## P at the Σ5 (001) twist grain boundary in fcc Cu, one solute atom per 0.64 nm²
RPBE results
remark: the same calculation in r2SCAN missed its lab check
segregation energy at the most stable site, relative to a substitutional site in bulk Cu (negative = favorable segregation): -0.44 eV